Calculated properties

With r²SCAN, we obtain for the (110) surface of PbS [Fm-3m, #225] (16.9 Å thick slab, relaxed (1×1) surface cell, cleaved between planes 2.11 Å apart, both surfaces terminated by Pb and S, S atom 1.80 Å below the topmost atom) (remark: may depend on the slab's thickness) an outward relaxation relative to the bulk-terminated position of 0.24 Å, an in-plane displacement from the bulk position of 0.29 Å, a q_Bader of -1.02 e and a d_min(S-Pb) of 2.783 Å.

Calculations on gaseous MoO2Cl(NEtMe)⁻ (doublet, anion of: chloro(ethylmethylamido)dioxomolybdenum) with ωB97X-D3(BJ) yield a distance from the molybdenum centre to a ligand oxygen atom of 1.713 Å, an interatomic distance d(Mo-Cl) of 2.383 Å, an interatomic distance d(Mo-N) of 1.992 Å, an angle Cl-Mo-N of 96 °, a smallest ∠(Cl–Mo–O) of 113 ° and a maximum bond angle θ(Cl-Mo-O) of 114 °.

Calculations on SiHCl* → SiCl* + H* on Ru(0001) with r²SCAN+rVV10//rev-vdW-DF2 (remark: the same calculation in rev-vdW-DF2 missed its lab check) yield a forward activation barrier from the adsorbed reactant of 0.01 eV.

With HSE06, we obtain for missing O atom with S added, near the boundary of amorphous Al2O3 on amorphous InGaZn4O7 (a-Al2O3 side of interface 1, d = 0.1 Å) (remark: one site in one model) a total spin moment in charge state 0 of 0.00 μB, a minimum bond length at the S atom (S–Zn bond), charge state 0 of 2.258 Å and an atomic charge of S in the intrinsic atomic orbital basis, charge state 0 of -0.68 e.

With PBEsol (partly with r²SCAN force constants) + T-matrix and Boltzmann transport, we obtain for the point defect Ti_i in 3C-SiC (q = +4, defect density 1×10²⁰ cm⁻³, RTA at 300 K, without phonon-carrier scattering) (remark: the same calculation in r2SCAN missed its lab check on dopants that give free carriers; the defect's scattering is probably a little low; may not be converged in the phonon mesh; from a small supercell, whose images affect the defect strongly) a vibrational frequency below which modes carry 50% of the phonon heat flux of 2.6 THz and a MFP at the 50% point of the phonon thermal conductivity accumulation function of 1300 nm.

With RPBE, we obtain for Cu adatom on CuAl(100) (C2/m, Al/Cu-terminated) (ideal bulk cut, most stable termination, unit cell with β = 125°) (remark: the same calculation in r2SCAN missed its lab check on pure metals' adatoms; a lower path may exist; a lower form of the defect may exist; this ideal face wouldn't be stable in equilibrium) an activation energy for migration across [0-10] of 0.99 eV and a Q_⊥ (E_f + E_m) for diffusion perpendicular to [0-10], stoichiometric crystal at 300 °C of 1.67 eV.

Calculations on Mg at Hf's lattice site in an m-HfO2(010) stack between TiN(001) electrodes, excess O 3.7 nm⁻² (site in the monoclinic-phase HfO2 film with 6 O bonds, 3.2 Å from the electrode's outermost plane at interface 1, 9.4×10¹³ cm⁻²) with LAK (remark: one site in one model; only its sign was checked against measurements) yield a shift of the metal/oxide barrier for electrons (positive toward higher effective work function) of 0.22 eV.

With r²SCAN, we obtain for interstitial H in amorphous InGaZnO4 (cooled at 270 K/ps) (charge -1, as a hydroxyl whose O is bonded to Zn at 2.01 Å, Zn at 2.07 Å, Zn at 2.07 Å, with the next O 2.46 Å from H) (remark: a learned potential made the glass; this method's wavenumbers just missed their lab check) a calculated harmonic O-H stretch frequency of 3654 cm^-1, a bond length d(O-H) of 0.971 Å and a Bader charge of H of 0.60 e.